First-principles data

crystal & method & remark & activation barrier from the separately adsorbed reactants [eV] \\
\hline
RuCl₂(CO)₃* + H* -> RuCl(CO)₃* + HCl* on Ru (0001) & rev-vdW-DF2 & this method missed its lab check; only an estimate, as no saddle converged & 1.73 \\